DFT results

compound  symmetry  functional  calculated band gap Eg [eV]
MnCmO3  #62  r2SCAN+U  0.4
SrBiCuSe3  #11  HSE  1.6